transition-state theory on r²SCAN+rVV10 run on H-free amorphous silicon oxycarbide with 9 at.% C (Si42C10O64 model), reaction Si-O + CH3OH → Si-OCH3 + H-O of one molecule with one Si-O bond, at one 1.68 Å bond selected for a low product energy, attacked Si coordinated by 3 O and 1 C, leaving O by 2 Si, Si–O–Si angle 125° (remark: not checked against measurements; the glass is a bond-switching model; no tunnelling or back reaction) finished: log10 of the attempt frequency in s⁻¹ at 900 °C, including the zero-point energy factor = 12.5